Simulation summary

* In2HgSe3S [P1, #1]: r²SCAN+rVV10 average QTAIM charge of Hg 0.44 e, average QTAIM charge of In 1.17 e, average QTAIM charge of Se -0.65 e, average QTAIM charge of S -0.82 e
* SnNbHf [I4mm, #107], 119Sn Mössbauer spectrum: r2SCAN δ(Sn) relative to CaSnO3 or SnO2 1.57 mm/s, ΔEQ(Sn) 0.16 mm/s, tin electric field gradient (Vzz) -1.88 ×10²¹ V/m², tin electric field gradient (EFG) asymmetry parameter 0.00
* OsHfP [P-62m, #189]: r2SCAN reflectivity (450 nm) 50 %, reflectivity (550 nm) 49 %, reflectivity (633 nm) 46 %, reflectivity (650 nm) 47 %
* CuCo4Ti [F-43m, #216]: r2SCAN logarithmic volume derivative of the magnetic moment 1.05, bulk modulus B 177 GPa